Calculated properties

Formula & Space group & Case & Method & Remark & Result \\
\hline
monoclinic ordered SnS$_{0.2}$Se$_{0.8}$ & No. 12 & - & PET-MAD-S 1.6 (machine-learned potential) & - & G$_{H}$ 25.89 GPa; E$_{VRH}$ 66.44 GPa; VRH Poisson's ratio 0.283; longitudinal sound speed in the polycrystalline material 3.834 km s⁻¹; polycrystalline transverse sound velocity 2.109 km s⁻¹; Debye characteristic temperature from elastic data 233.7 K \\
rhombohedral ruthenium silver fluoride RuAgF$_{6}$ & No. 148 & - & CAM-B3LYP & - & calculated largest E$_{g}$ near the Fermi energy 4.594 eV; calculated energy of the lowest unoccupied state relative to the highest occupied state 4.594 eV; largest on-site spin moment 2.277 μ_B \\
CaFeNiAs2 & - & (100) film, about 8 Å thick, with Bi for the outermost As & DFT-r2SCAN & - & DOS within ~0.2 eV of E$_{F}$ 0.396 states/eV per atom; degree of spin polarisation around E$_{F}$ -10.00 %; largest on-site spin moment 2.831 μ_B \\
tetragonal hafnium silicide Hf$_{3}$Si$_{2}$ & No. 127 & Pb$_\text{Si}$ defect, site fraction 1/12 & r2SCAN+rVV10 & - & DOS within ~0.4 eV of E$_{F}$ 0.608 states/eV per atom \\
HfZrSeTe3 & Cm & - & rVV10 & without LO-TO splitting & maximum zone-center phonon frequency (no LO-TO splitting) 206 cm^-1 \\
hexagonal tantalum selenide TaSe$_{2}$ & No. 187 & Y$_\text{Ta}$ defect (site 3 of 3), 25% Y substitution & optB88-vdW & - & DOS within ~0.4 eV of E$_{F}$ 0.746 states/eV per atom \\
monoclinic ZrTi$_{3}$Nb$_{3}$ intermetallic & No. 11 & (001)-oriented surface, 14.6 Å thin film & DFT-HSE06 & doubtful: it includes the strain energy of another functional's geometry & specific surface energy 2.15 J m-2 \\
orthorhombic MnFe$_{3}$Co intermetallic & No. 65 & (100)-oriented surface, 7.9 Å thin film & HISS & doubtful: it includes the strain energy of another functional's geometry & specific surface energy 1.79 J m-2 \\
rhombohedral radium rhodium fluoride RaRhF$_{6}$ & No. 166 & (11$\bar{2}$0)-oriented surface, 3.8 Å thin film & DFT-r2SCAN & doubtful: the reference from which the result counts may be unsound & specific surface energy 0.26 J m-2 \\
rhombohedral Mg$_{4}$Au$_{3}$In intermetallic & No. 166 & (10$\bar{1}$0)-oriented surface, 5.4 Å thin film & PET-OMat-S (machine-learned potential) & doubtful: the cells may differ in a second way, such as a distortion that only some of them made, so their differences needn't come from the stated change & specific surface energy 0.67 J m-2 \\
YNb2B6 & - & (10-10) film, about 14 Å thick ({11-20} on the underlying hexagonal axes), with Ta for the outermost Nb & HISS & - & calculated band gap 0.00 eV \\
iridium cobalt germanide Ir$_{2}$CoGe$_{4}$ & - & (110) thin film, around 10 Å in thickness, indices relative to the ordered structure's axes & DFT (LDA) & - & DOS within ~0.2 eV of E$_{F}$ 0.623 states/eV per atom \\